Computed values

| formula | functional | remark | reaction energy with each species adsorbed separately [eV] |
|---|---|---|---|
| surface reaction BBB_ads → B2_ads + B_ads on single-crystal Ru(0001) | RPBE//rev-vdW-DF2 | not checked against measurements | 0.41 |
| the reaction SiCl3I* → SiCl3* + I* on Si-terminated HfSi(210) (axes b < c < a) | rev-vdW-DF2 | not checked against measurements; an adsorbate has partly split | -0.93 |